Simulation summary

a-InGaZnO₄ model prepared by cooling at 3 K/ps, O atom (bonded to 2 In and 1 Ga; to 3 In and 1 Ga without the defect; 3.92 Å from the defect) at interstitial H (charge -1; as a hydroxyl; nearest metals Ga at 2.4 Å, Ga at 2.4 Å, Zn at 2.5 Å, In at 3.1 Å and In at 3.2 Å) by r2SCAN (remark: such values missed their lab check; a learned potential made the glass; metals trap two of the electrons, and in HSE06 such forms are almost never as stable as charge +1; includes a lasting rearrangement of the glass; the sign means little, as η is near 1) -> oxygen-17 quadrupolar coupling C_Q 4.40 MHz, η (EFG) 0.97